At the r2SCAN+rVV10 level, Bi2CuCoO6 [R3] shows a heat of formation of -1.16 eV per atom. At the DFT-r2SCAN level, Ag2BiSe2 [No. 164] shows a heat of formation of -0.10 eV per atom. At the r2SCAN+rVV10 level, LuBiV2O8 [No. 119] shows a heat of formation of -2.71 eV per atom. According to r2SCAN+rVV10, defect stannite zinc indium selenide has a heat of formation of -0.74 eV per atom. According to r2SCAN+rVV10, TlAlSi2S6 [P1] has a heat of formation of -0.90 eV per atom. According to DFT-r2SCAN, Fe3Co4Si [I4/mmm] has a heat of formation of -0.30 eV per atom. According to HSEsol, Ba2SrAg3P3 [P3m1] has a heat of formation of -0.86 eV per atom. At the DFT-r2SCAN level, Sr5Rh8Ge5 [No. 38] (spin-unpolarized) shows a heat of formation of -0.59 eV per atom. According to DFT-PBE, LiSrN3 [C2/m] has a heat of formation of -0.36 eV per atom. According to DFT-r2SCAN, Ti6CuZn2 [No. 139] has a heat of formation of -0.16 eV per atom. According to r2SCAN+rVV10, (H2OCl)(SO3Cl) [No. 8] has a heat of formation of -0.86 eV per atom. According to DFT-PBE, Cr2RuP [No. 121] has a heat of formation of -0.29 eV per atom. At the DFT-r2SCAN level, AuInPb [F-43m] shows a heat of formation of -0.16 eV per atom. According to DFT-r2SCAN, Li2MnNi4In3 [No. 160] has a heat of formation of -0.21 eV per atom. At the r2SCAN+U level, Li2Cr3SbO8 [No. 212] shows a heat of formation of -2.25 eV per atom. At the DFT-r2SCAN level, Ba3GeSi2O9 [No. 8] shows a heat of formation of -2.96 eV per atom. At the r2SCAN+rVV10 level, SrP2O4F4 [No. 15] shows a heat of formation of -2.96 eV per atom. At the DFT-PBE level, TiV2B6 [P6/mmm] shows a heat of formation of -0.85 eV per atom. According to DFT-r2SCAN, GdCdAl3 [No. 107] has a heat of formation of -0.27 eV per atom. According to r2SCAN+rVV10, LiCuSc2Se4 [No. 166] has a heat of formation of -1.54 eV per atom. At the DFT-r2SCAN level, Pb2OF2 [No. 164] shows a heat of formation of -1.87 eV per atom. According to DFT-PBE, NaLi2As [P63/mmc] has a heat of formation of -0.54 eV per atom. At the DFT-r2SCAN level, Ti2MoB6 [No. 191] shows a heat of formation of -0.86 eV per atom. According to DFT-r2SCAN, KAg3Bi2O6 [No. 5] has a heat of formation of -0.86 eV per atom.